Simulation summary

Within DFT-PBEsol, Sr2BiTaO6 (Amm2, orthorhombic) (sheared by +4.5% between the [001] and [100] axes) is found to have a strain energy Es of 0.772 meV/atom and a shear stress of 0.342 GPa.

Within PET-OMat-S (machine-learned potential), L12 Pt3Al (biaxially strained by +0.8% in the (001) plane) is found to have a strain energy Es of 1.380 meV/atom and a mean biaxial stress (tension positive) of 1.778 GPa.

Within DFT-r2SCAN, Zn6S5Se (P-4m2, tetragonal) (+4.5% uniaxial strain parallel to [110]) (remark: doubtful: it includes the strain energy of another functional's geometry) is found to have a strain energy Es of 5.557 meV/atom.

Within DFT-PBEsol, Ba3SrSi8 (R32, rhombohedral) (biaxially strained by -1.6% in the (11-20) plane) is found to have a strain energy Es of 5.265 meV/atom and a mean biaxial stress (tension positive) of -2.194 GPa.

Within MEAM (force field), MnFeCo (I4mm, tetragonal) (uniaxial ε_[110] = -3%, ε⊥ = 0) is found to have a strain energy Es of 7.632 meV/atom and a uniaxial tensile stress (negative in compression) of -7.123 GPa.

NaLaTi2O6 (I-42m, tetragonal) (biaxially strained by -1.2% in the (100) plane) was studied in SevenNet-l3i5+D3(BJ) (machine-learned potential), where its strain energy Es equals 3.643 meV/atom and its mean biaxial stress (tension positive) equals -4.305 GPa.

Within DFT-PBE, Si (I-43m) (+3.6% uniaxial strain along [001], other dimensions held) is found to have a strain energy Es of 12.82 meV/atom and a uniaxial tensile stress (negative in compression) of 5.081 GPa.

Pb2ZrTiO6 (Pmm2, orthorhombic) (biaxially strained by -1.2% in the (010) plane) was studied in DFT-PBE, where its strain energy Es equals 2.096 meV/atom and its mean biaxial stress (tension positive) equals -1.850 GPa.

B2NP (P3m1, trigonal) ((11-20) in-plane biaxial strain of +2%, no out-of-plane cell relaxation) was studied in DFT-PBE, where its strain energy Es equals 12.15 meV/atom and its mean biaxial stress (tension positive) equals 10.65 GPa.

Within GFN1-xTB (tight binding), CoNi3Si8 (C2/m, monoclinic) (sheared by +1.2% between the [010] and [100] axes) is found to have a strain energy Es of -6.712 meV/atom and a shear stress of -0.119 GPa.

Y3TaO7 (C2221, orthorhombic) (biaxially strained by +3% in the (001) plane) was studied in MACE-MPA-0 (machine-learned potential), where its strain energy Es equals 16.17 meV/atom and its mean biaxial stress (tension positive) equals 6.161 GPa.

Within rigid-ion Morse (force field), Mg4GeSiO8 (P3m1, trigonal) ((0001) in-plane biaxial strain of +3%, no out-of-plane cell relaxation) is found to have a strain energy Es of 12.66 meV/atom and a mean biaxial stress (tension positive) of 5.593 GPa.